With ωB97X-D3(BJ), we obtain for gaseous POBr3⁺ (doublet, cation of: tribromooxophosphorus) a zero-point vibrational energy (ZPVE) of 0.199 eV, a harmonic wavenumber of the lowest-frequency vibration of 104 cm^-1 and a highest harmonic vibrational frequency of 958 cm^-1. With CCSD(T)//ωB97X-D3(BJ), we obtain for the gas-phase dissociation AlH2Et → AlH2 + C2H5 (remark: not checked against measurements) a bond dissociation energy at 0 K of 3.26 eV. With scalar-relativistic LDA, we obtain for the W + Bi system (two neutral atoms in free space) (classical trajectories on the repulsive branch of the lowest potential curve found, at the stated c.m. energy) (remark: not checked against measurements) a diffusion cross section at 100 eV of 6.02 Å², a diffusion cross section at 300 eV of 3.95 Å², a diffusion cross section at 1000 eV of 2.32 Å² and a diffusion cross section at 3000 eV of 1.35 Å². With LAK on r²SCAN geometries, we obtain for an O atom (bonded to 2 Ga and 1 Zn; 2.89 Å from the defect) at an O vacancy holding one H (charge -1; as H on metal; the missing O was bonded to 3 Ga; nearest metals Ga at 1.4 Å, In at 2.1 Å, Zn at 2.4 Å, Ga at 3.3 Å and Ga at 3.4 Å) in amorphous In-Ga-Zn oxide (In:Ga:Zn = 1:3:2) (remark: such values missed their lab check; a learned potential made the glass; metals trap two of the electrons, and in HSE06 such forms are almost never as stable as charge +1) a nuclear quadrupole coupling constant C_Q of ¹⁷O of 4.71 MHz. Calculations on the gas-phase reaction WF6 + cyclo[OSiH2OSiH2] → W(OSiH2OSiH2F)F5 (second reactant: a molecular model of a siloxane ring of two Si; surface modeled: silica) with PBE0-D3(BJ)//ωB97X-D3(BJ) (remark: not checked against measurements) yield a molar reaction enthalpy Δ_rH at T = 298 K of -175.6 kJ/mol. Calculations on H2 adsorbed on amorphous HfO2 with 6.7 OH per nm², carrying the product of O-H* + RuO4 → O-RuO3(OH)* (1.19 nm² surface unit cell) with r²SCAN+rVV10 (remark: not checked against measurements; one patch of a glass that a learned potential made) yield a molecular adsorption energy (negative if bound) of -0.12 eV. With HSE06 on r²SCAN geometries, we obtain for an O atom (bonded to 1 In, 1 Ga and 1 Zn at 1.83 to 2.18 Å) in amorphous In-Ga-Zn oxide (In:Ga:Zn = 2:2:1) (defect-free, quenched sample 1) (remark: such values missed their lab check; a learned potential made the glass) a nuclear quadrupole coupling constant C_Q of ¹⁷O of -4.88 MHz. Calculations on a Fe–H defect pair (Feᵢ–Hᵢ) in diamond cubic silicon (N↑ − N↓ equivalent to 3 μB at q = +2 and 2 μB at q = +1, higher-lying local minimum at q = +2) with HISS (remark: such values missed their lab check) yield an emission bandwidth at 0 K for electron capture by a center of charge +2 of 0.11 eV. With r²SCAN+rVV10//rev-vdW-DF2, we obtain for *CH₃CHCH → *CH₃CCH + *H on Al₃Ta(110) (Al-terminated) (remark: not checked against measurements) a reaction energy relative to isolated adsorbed species, without coadsorbate interactions of 0.68 eV. With harmonic transition-state theory on r²SCAN+rVV10//rev-vdW-DF2, we obtain for the decomposition of surface-bound OC(O)CFO to surface-bound CFC(O)O and oxygen adatom on Cu(111) (remark: the same calculation in rev-vdW-DF2 missed its lab check on barriers) a log₁₀ of the forward rate constant k_f (s⁻¹) at 200 °C of -10.5, a log₁₀ of the forward rate constant k_f (s⁻¹) at 300 °C of -6.6, a log₁₀ of the forward rate constant k_f (s⁻¹) at 400 °C of -3.9 and a log10 of the reverse rate constant in s⁻¹ at 300 °C, per site at unit coverages of 7.2. With optB88-vdW//rev-vdW-DF2, we obtain for the reaction Al(N(CH3)2)(Cp)* → Al(N(CH3)2)* + (Cp)* on Al-terminated Al3Ti(110) (remark: the same calculation in rev-vdW-DF2 missed its lab check; the saddle has no imaginary mode on a rigid slab) an intrinsic activation energy of the surface step, from the adsorbed reactant of 0.93 eV. Calculations on a C atom (in C2H6N; bonded to 3 H and N, and to Ru of the surface) of reacted Sn(NMe2)4 (split into C6H18N3Sn (on Al and Ru) and C2H6N (on Al and Ru)) on clean RuAl(110) slab (adsorption density 1.00 nm⁻²) with PBEsol ΔSCF on r²SCAN+rVV10 geometries (remark: its lab check passed, but had no case like this; other products may be lower) yield a C 1s BE (vs. E_F, one-point calibration to experiment) of 285.32 eV.